Formula & Space group & System & Method & Remark & Energy of formation [eV] \\
\hline
Zr6MnSi2 & P31m, No. 157 & neutral Si vacancy (V_Si), 27-atom cell, chemical potentials of the pure elements & LDA & doubtful: it includes the strain energy of another functional's geometry & 3.69 \\
Ga2PbBr6 & R3, No. 146 & neutral Cu interstitial (Cu_i), 36-atom cell, chemical potentials of the pure elements & r2SCAN+rVV10 & - & 2.53 \\
AuAg4Ga & Amm2, No. 38 & neutral Au vacancy (V_Au), 36-atom cell, chemical potentials of the pure elements & PET-MAD-S 1.6 (machine-learned potential) & - & 0.98 \\
Si5GeSn4 & I-4m2, No. 119 & neutral Si vacancy (V_Si) (site 1 of 3), 30-atom cell, chemical potentials of the pure elements & PET-MAD-S 1.6 (machine-learned potential) & - & 1.61 \\